First-principles data

crystal	space group	system	functional	calculated bandgap [eV]
VNbO4	Pmma	-1.5% uniaxial strain along [010]	DFT (PBE)	0.00
MoW2	Fmmm	-	DFT (PBEsol)	0.00